Crystal & Space group & Case & Theory & Remark & Result & experiment \\
\hline
UNiGa$_{5}$ & No. 123 & - & HSEsol & not the ground state & net magnetic moment μ 0.28 μ_B/atom & - \\
NaBaHfNbO$_{6}$ & No. 216 & - & PBEsol & doubtful & hole effective mass (harmonic mean over directions) 1.456 m₀ & - \\
C20H17ClN2O4 & P1 & at 3 GPa & HSE06+D3(BJ) & doubtful & hole effective mass (harmonic mean over directions) 2.325 m₀ & - \\
ScAl2Ga2N5 & Imm2 & - & mTASK & - & hole effective mass (harmonic mean over directions) 0.817 m₀ & - \\
YLu2As3 & I4/mmm & - & HSE06 & - & calculated band gap 0.00 eV & - \\
Ca$_{2}$VInAl$_{2}$S$_{8}$ & No. 111 & - & r2SCAN & - & net magnetic moment μ 0.14 μ_B/atom & - \\
C$_{24}$H$_{16}$F$_{4}$I$_{2}$N$_{2}$ & No. 2 & +2.4% uniaxial strain along [010], other dimensions held & HSE06+D3(BJ) & - & calculated E$_{g}$^dir 4.296 eV; hole effective mass (harmonic mean over directions) 3.273 m₀ & - \\
ordered MoS$_{0.5}$Se$_{1.5}$ & No. 156 & +3% biaxial strain in the (0001) plane & r²SCAN+D3(BJ) & - & cell volume per atom 20.7 A^3/atom & - \\
Co3PdNi4 & Cm & - & r2SCAN & - & calculated band gap 0.00 eV & - \\
Ba$_{3}$Fe$_{2}$GeO$_{9}$ & No. 164 & on the lattice of Ba3Fe2SnO9 & r2SCAN & - & D(E) averaged from about 0.4 eV below to about 0.4 eV above E$_{F}$ 0.327 states/eV per atom; electron spin polarization in an energy window around E$_{F}$ -1.53 %; maximum atom-resolved spin moment 3.518 μ_B & - \\
8H-SiC & - & +3.6% shear strain between [11-20] and [1-100] & evGW0@r²SCAN & - & calculated E$_{g}$^dir 3.766 eV; optical transition energy (median) 8.640 eV & unstrained SiC (3C, F-43m): smallest direct gap 6.0 eV (298 K) \\
Mg$_{3}$Zr$_{2}$TaZn$_{3}$Sn$_{3}$ & No. 2 & P-1 order with 56% unlike pairs & r2SCAN & - & D(E) averaged from about 0.4 eV below to about 0.4 eV above E$_{F}$ 0.415 states/eV per atom; energy relative to the P$\bar{1}$ ordering with 67% unlike pairs -2.180 meV per atom & - \\
VTaMoMn & No. 131 & - & SevenNet-l3i5 (machine-learned potential) & without LO-TO splitting & highest-frequency Γ mode without LO–TO splitting 231 cm^-1 & - \\
Al3GaO4 & C2 & +2% biaxial strain in the (001) plane, other dimensions held & vdW-DF3-opt2 & - & hole effective mass (harmonic mean over directions) 1.310 m₀ & - \\
Cd$_{2}$ZnS$_{3}$ & No. 156 & - & PBEsol & - & elastic modulus C$_{33}$ 116.4 GPa; elastic modulus C$_{44}$ 17.29 GPa; Hill-averaged Poisson ratio 0.358; polycrystalline longitudinal sound velocity 4.455 km/s; transverse sound velocity v$_{t}$ of the polycrystalline aggregate 2.095 km/s; elastic Debye temperature θ$_{D}$ 247.3 K & - \\
O₈SSeTe₂ & Cm & +0.5% [010] uniaxial strain & r2SCAN & - & hole effective mass (harmonic mean over directions) 3.471 m₀; elastic strain energy 0.202 meV per atom; uniaxial stress σ (positive in tension) 1.149 GPa & - \\